DFT results

compound  space group  system  method  remark  result
CuZnO2  R3m  -  MACE-MPA-0 (machine-learned potential)  -  bulk modulus 126 GPa
cubic BaSnN₃  Pm-3m, #221  6 GPa  r²SCAN  -  volume 14.8 Å³/atom
hexagonal WMoS₄  P-6m2, #187  -1% equibiaxial strain in (0001)  PBE+D3(BJ)  -  energy relative to the unstrained cell 3.441 meV/atom; mean in-plane stress, positive in tension -3.048 GPa
Pb4Sn3Se7  R-3m  +2% biaxial strain in the (0001) plane, other dimensions held  vdW-DF  -  energy relative to the unstrained cell 7.906 meV/atom; mean in-plane stress, positive in tension 1.850 GPa
rhombohedral Hf₅CN₄  R-3m, #166  -  SevenNet-0 (machine-learned potential)  -  shear modulus (Hill average) 103.9 GPa; Young's modulus (Hill average) 275.9 GPa; elastic constant C11 403.3 GPa; elastic constant C12 194.2 GPa; elastic constant C13 209.8 GPa; elastic constant C33 373.1 GPa
GaBP2  P-4m2  -  r²SCAN  -  mean electron effective mass 0.36 m_e
rhombohedral MgZnSe₂  R-3m, #166  -  GGA-PBE  doubtful  mean electronic relative permittivity 9.111; long-wavelength refractive index (mean over directions) 3.018
trigonal AgCu₆In₅  P3m1, #156  2 GPa  r²SCAN  -  volume 17.3 Å³/atom